Compound & Space group & System & Theory & Remark & Cleavage energy [J/m2] \\
\hline
BiSbTe$_3$ & Cm & ultrathin sheet, 1L & PBE+D3(BJ) & - & 0.46 \\
BiSb$_3$STe$_5$ & Cm & ultrathin sheet, 1L & PBE+D3(BJ) & - & 0.60 \\
Sb$_2$Se$_3$ & Pnma & ultrathin sheet, 1L & PBE+D3 & - & 0.42 \\
Hf$_2$ZrSe$_6$ & P-31m & ultrathin sheet, 3-layer & SevenNet-l3i5+D3(BJ) (machine-learned potential) & - & 0.45 \\
NbS$_2$ & R-3m & ultrathin sheet, 1L & PBE+D3(BJ) & - & 0.52 \\
Sn$_2$AsPCl$_2$ & Pm & ultrathin sheet, 1L & PET-OMat-S+D3(BJ) (machine-learned potential) & - & 0.26 \\
Bi$_2$S$_3$ & R-3m & ultrathin sheet, 1L & PET-OMAD-S+D3(BJ) (machine-learned potential) & - & 0.56 \\
InOBr & Pmmn & ultrathin sheet, 2-layer & PET-OMat-S+D3(BJ) (machine-learned potential) & - & 0.21 \\
TiSnF8 & Cmmm & sheet, 1 layer & PBE+D3(BJ) & - & 0.28 \\
InGaSe2 & R3m & sheet, 3 layers & PBE+D3(BJ) & - & 0.32 \\
boehmite (HAlO$_2$) & Cmc2$_1$ & ultrathin sheet, 2-layer & PBE+D3 & - & 1.17 \\
ordered InSe$_{0.5}$S$_{0.5}$ & Cm & ultrathin sheet, 1L & PBE+D3(BJ) & - & 0.30 \\
As$_2$Se$_3$ & C2/m & ultrathin sheet, 2-layer & PBE+D3(BJ) & - & 0.51 \\
SnPtSe$_4$ & P2/m & ultrathin sheet, 2-layer & PBE+D3(BJ) & - & 0.51 \\
HfSSe & P3m1 & ultrathin sheet, 3-layer & PET-MAD-S 1.6+D3(BJ) (machine-learned potential) & - & 0.35 \\
skippenite (Bi$_2$Se$_2$Te) & R-3m & ultrathin sheet, 3-layer & PET-OMat-S+D3(BJ) (machine-learned potential) & - & 0.35 \\
ordered GaTe$_{0.5}$Se$_{0.5}$ & P3m1 & ultrathin sheet, 2-layer & PET-MAD-S 1.6+D3(BJ) (machine-learned potential) & - & 0.29 \\
BiSb$_3$Se$_2$Te$_4$ & Pm & ultrathin sheet, 2-layer & PBE+D3(BJ) & - & 0.49 \\
Janus SnSSe & P3m1 & ultrathin sheet, 1L & LDA & - & 0.20 \\
VTeSe & P3m1 & ultrathin sheet, 1L & PBE+D3(BJ) & - & 0.63 \\
SnPb$_3$O$_4$ & I4mm & ultrathin sheet, 3-layer & r2SCAN+rVV10 & - & 0.52 \\
HfTe5 & Cmcm & sheet, 2 layers & LDA & doubtful & 0.20 \\
BAs & P-6m2 & sheet, 2 layers & rev-vdW-DF2 & - & 0.33 \\
orthorhombic SnSe & Pnma & ultrathin sheet, 1L & rev-vdW-DF2 & - & 0.48 \\